## gaseous GaMe(hfac), name: (hexafluoroacetylacetonato)(methyl)gallium
binary-encounter-Bethe (BEB) theory on Hartree-Fock orbitals with an ωB97M-V threshold results
remark: not checked against measurements
maximum of the total ionization cross section σ_ion(E) for electron collisions: 20.4 Å²
electron ionization (EI) cross-section peak energy: 106 eV

## InGaZnO4 in a low-density amorphous state at 5.53 g/cm³, O atom (bonded to 2 Ga and 1 Zn; 3.43 Å from the defect) at an O vacancy (charge +2; the missing O was bonded to 2 In and 2 Ga; nearest metals In at 2.3 Å, Ga at 2.5 Å, In at 2.6 Å, Ga at 3.0 Å and Ga at 3.3 Å)
LAK on r²SCAN geometries results
remark: such values missed their lab check; a learned potential made the glass
nuclear quadrupole coupling constant C_Q of ¹⁷O: -4.81 MHz

## Si-Si scission by F⁻(aq) (Si model cluster: Si(SiH3)(OH)F-SiH3), 3 further explicit waters, etchant at 1 mol/L, associative path
ωB97M-V/SMD//B3LYP-D4 results
remark: this method missed its lab check
gas-phase electronic contribution to ΔG‡ at 25 °C: -112.6 kJ/mol
continuum solvation component of the Gibbs free energy barrier at 25 °C: 85.2 kJ/mol
ZPE part of the Gibbs barrier (25 °C): 10.0 kJ/mol
thermal enthalpy term in the activation free energy at 25 °C: -3.8 kJ/mol
entropy term (-TΔS) of the free energy barrier at 25 °C: 63.9 kJ/mol

## gas-phase dissociative ionization e⁻ + InMe(OSiMe3) → In(OSiMe3)⁺ + CH3 + 2 e⁻
B2GP-PLYP-D3(BJ)//ωB97X-D3(BJ) results
remark: not checked against measurements
minimum energy thermochemically required for the reaction at 0 K: 8.90 eV

## gaseous WBr3
r²SCAN-D4//PBE0-D3(BJ) results
energy of the broken-symmetry doublet relative to the quartet: 43.6 kJ/mol

## Ga–Ag pair (neutral atoms, isolated), lowest electronic state found, relative to the separate atoms
scalar-relativistic Hartree-Fock results
remark: not checked against measurements
interaction energy ΔE_int at 2.2 Å: 0.374 eV

## In3AlAs4 (P-43m), interstitial Cr, an ordered alloy
r²SCAN+rVV10 with HSE06 band edges results
remark: a lower state may be missing; a charge may not be stable; a further charge may be stable
most positive thermodynamically stable charge state: 2 e

## cleavage of free MoBr2(CO)2⁺ into MoBr2(CO) and CO with the charge remaining on MoBr2(CO)
ωB97M-V//ωB97X-D3(BJ) results
remark: not checked against measurements
D(0 K): 1.42 eV